| crystal | system | method | remark | TS bond length of the reacting N–H pair [Å] | TS bond length of the reacting O–H pair [Å] |
|---|---|---|---|---|---|
| amorphous HfO2 with 6.7 OH per nm² | reaction Hf(NMe2)4 → HfC8H24N4(H)* (in which the surface's O-H bond parts, with what it took from the surface in brackets; Hf(NMe2)4 = tetrakis(dimethylamido)hafnium) at a full inhibitor layer of hexanethiol (bound by HexSH + OH* → C6H13S* + H2O; 4.2 per nm²), 1.19 nm² cell | r2SCAN+rVV10 | one patch of a glass that a learned potential made | 1.61 | 1.11 |